Calculated properties

Task: estimate the PET-OMat-S (machine-learned potential) result for Zn6Ag2Mg in C2/m, No. 12 (remark: doubtful: it relaxed to a cell whose proportions differ from the given one's by over 8%).
Answer: formation energy per atom -0.06 eV per atom

Q: What does GGA-PBEsol give for Mg2HgSeSTe in Cm, No. 8?
A: The formation energy per atom is -0.83 eV per atom.

Q: What does LAK give for PdW3 in Pm-3n, No. 223?
A: The formation energy per atom is 0.34 eV per atom.

Task: estimate the PET-MAD-S 1.6 (machine-learned potential) result for GaAl3P2As2 in P3m1.
Answer: formation energy per atom -0.61 eV per atom

Q: What does GGA-PBEsol give for Mo3WP6Sb2 in Cm, No. 8?
A: The formation energy per atom is -0.38 eV per atom.

Q: What does MACE-MPA-0 (machine-learned potential) give for Hf2TeS3Cl4 in Cm, No. 8 (remark: doubtful: it includes the strain energy of another functional's geometry)?
A: The formation energy per atom is -1.36 eV per atom.

Q: What does TM give for SnPtSc in P-62m, No. 189 (remark: doubtful: it includes the strain energy of another functional's geometry)?
A: The formation energy per atom is -1.04 eV per atom.

Task: estimate the PET-OMat-S (machine-learned potential) result for Y4Ga2N in I4/mmm.
Answer: formation energy per atom -0.85 eV per atom

Q: What does SevenNet-0 (machine-learned potential) give for AuYSi in P-6m2, No. 187?
A: The formation energy per atom is -0.84 eV per atom.

Task: estimate the GGA-PBEsol result for NbTa2CN2 in P3m1, No. 156.
Answer: formation energy per atom -1.00 eV per atom

Task: estimate the r²SCAN result for RuFe5Ti3Ge3 in Imm2, No. 44.
Answer: formation energy per atom -0.35 eV per atom

Task: estimate the r²SCAN result for Nb2Lu5LaO14 in C2/m, No. 12.
Answer: formation energy per atom -3.64 eV per atom

Q: What does r2SCAN+SOC give for Lu5ScAl2N in I4mm?
A: The formation energy per atom is -0.66 eV per atom.

Task: estimate the GGA-PBEsol result for LiKCsSb in P2_1/m, No. 11.
Answer: formation energy per atom -0.48 eV per atom

Q: What does PET-MAD-S 1.6 (machine-learned potential) give for AlGa2Sb3 in P6_3mc, No. 186?
A: The formation energy per atom is -0.23 eV per atom.

Q: What does TM give for Fe5Ge3 in Im-3m (remark: doubtful: it includes the strain energy of another functional's geometry)?
A: The formation energy per atom is -0.15 eV per atom.